Calculated properties

With hybrid DFT (HSE06), we obtain for a neutral V interstitial in CsVI3 in P63/mmc (30-atom cell) (remark: not the ground state) a largest shift of a host atom of 0.809 Å.

With PET-OMat-S (machine-learned potential), we obtain for orthorhombic MnFeCo20Ni2 in #38 a bulk modulus of 108 GPa.

Calculations on an ultrathin sheet of trigonal ordered InTe0.5Se0.5 in #164 (layer count 2) with rev-vdW-DF2 yield a hole mass (harmonic mean over directions) of 1.293 m_e.

Calculations on a Si-on-Ga substitution (Si_Ga) in monoclinic La5Ga2 in #15 (sublattice concentration 1/8) with DFT-PBEsol yield a density of states within about 0.4 eV of the Fermi level of 1.155 states/eV per atom.

With DFT (r2SCAN), we obtain for a slab cut parallel to the (110) plane of Ag3Al7 (~12 Å thick ({551} of the parent cubic lattice), outermost Al replaced by Sn) (remark: doubtful) a density of states within about 0.2 eV of the Fermi level of 0.317 states/eV per atom.

With DFT (r2SCAN), we obtain for a neutral interstitial O atom (O_i) in orthorhombic Ti4ZnN2 in #63 (simulation box of 42 atoms) a density of states within about 0.4 eV of the Fermi level of 0.438 states/eV per atom.

With SCAN+rVV10, we obtain for a slab cut parallel to the (100) plane of PdGa3 (approximately 8 Å thick) (remark: doubtful) a density of states within about 0.2 eV of the Fermi level of 0.310 states/eV per atom.

With DFT (r2SCAN), we obtain for a Zr-on-Ta substitution (Zr_Ta) in orthorhombic Ta2Au in #69 (with 5.56% zirconium) a density of states within about 0.4 eV of the Fermi level of 0.635 states/eV per atom.